{"formula": "dehydrated a-SiO₂ (strained, exposed Si sites, 1.4 free OH nm⁻²)", "case": "C atom (bonded to H, 2 C and Ru; one of 5 alike) of intact adsorbed (2,4-dimethylpentadienyl)(ethylcyclopentadienyl)ruthenium, adsorption density 0.69 nm⁻²", "xc": "r2SCAN ΔSCF on r2SCAN+rVV10 geometries", "remark": "its lab check passed, but had no case like this; one small patch, and a learned potential made the glass; the surface is metastable, as it has a lower form", "E_B(C 1s) (adsorbate-free surface E_vac = 0, calibrated to one experimental line) [eV]": 291.81}
{"formula": "OH-terminated amorphous HfO₂ (6.7 OH nm⁻²)", "case": "C atom (bonded to 2 H and 2 C; level with the adsorbate-free surface's top heavy atom) of intact adsorbed BuSH, adsorption density 0.84 nm⁻²", "xc": "r2SCAN ΔSCF on r2SCAN+rVV10 geometries", "remark": "its lab check passed, but had no case like this; one small patch, and a learned potential made the glass", "E_B(C 1s) (adsorbate-free surface E_vac = 0, calibrated to one experimental line) [eV]": 289.37}
{"formula": "(0001) face of ruthenium with 25% of its hcp hollows filled by oxygen in a 2×2 superstructure", "case": "C atom (bonded to 2 F and C, and to Ru of the surface) of intact adsorbed hexafluorobutadiene, adsorption density 0.99 nm⁻²", "xc": "r2SCAN ΔSCF on r2SCAN+rVV10 geometries", "remark": "its lab check passed, but had no case like this; at best metastable, as a reacted form is lower; a bond of the surface opens", "C 1s binding energy (referenced to the Fermi level, calibrated to one measured line) [eV]": 287.34}
{"formula": "chlorine-passivated Si(100)-2×1 surface with a single Cl on every dimer atom", "case": "C atom (in CF2; bonded to 2 F, and to 2 Si of the surface) of reacted CF2 (inserted into a surface Si-Si bond), adsorption density 0.85 nm⁻²", "xc": "PBEsol ΔSCF on r2SCAN+rVV10 geometries", "remark": "other products may be lower", "E_B(C 1s) (adsorbate-free surface E_vac = 0, calibrated to one experimental line) [eV]": 292.87}
{"formula": "clean Mo(110)", "case": "C atom (bonded to O and 2 C, and to Mo of the surface; C-O 1.46 Å, C-C 1.47 to 1.50 Å, C-surface Mo 2.16 Å) of intact adsorbed hexafluoroacetylacetone (enol), adsorption density 0.89 nm⁻²", "xc": "RPBE ΔSCF on r2SCAN+rVV10 geometries", "remark": "its lab check passed, but had no case like this", "C 1s binding energy (referenced to the Fermi level, calibrated to one measured line) [eV]": 285.98}
{"formula": "bare (010)-oriented β-Ga₂O₃ surface", "case": "C atom (in C2H5S; bonded to 3 H and C) of reacted EtSH (split into C2H5S (on Ga) and H (on O)), adsorption density 0.73 nm⁻²", "xc": "PBEsol ΔSCF on r2SCAN+rVV10 geometries", "remark": "its lab check passed, but had no case like this; the surface is metastable, as it has a lower form; other products may be lower", "E_B(C 1s) (adsorbate-free surface E_vac = 0, calibrated to one experimental line) [eV]": 290.65}
{"formula": "clean W(110)", "case": "C atom (bonded to H and 2 C, and to 3 W of the surface) of intact adsorbed Ru(EtCp)2, adsorption density 0.88 nm⁻²", "xc": "PBEsol ΔSCF on r2SCAN+rVV10 geometries", "remark": "its lab check passed, but had no case like this; partly dissociated, with a bond stretched by over 18%", "C 1s binding energy (referenced to the Fermi level, calibrated to one measured line) [eV]": 284.84}